Calculated properties

| compound | space group | case | method | remark | result |
|---|---|---|---|---|---|
| TiRh2Si | I4/mmm | - | RPA@PBEsol | doubtful: it includes the strain energy of another functional's geometry | E_f -0.88 eV/atom |
| Nb6TeS | Pm-3 | 1 + 1 superlattice | LDA (VWN) | - | density of states within about 0.4 eV of the Fermi energy 0.580 states/eV per atom |